the reaction Hf(NH2)F3* → Hf(NH2)F2* + F* on Hf/N-terminated HfN(100) | rev-vdW-DF2 | dTS(Hf-F), breaking bond 3.89 Å | transition-state imaginary-mode wavenumber with immobile slab atoms, sign dropped 88 cm^-1 | q_Bader(ads) at the TS -1.22 e | zero-point energy contribution to the forward activation barrier -0.02 eV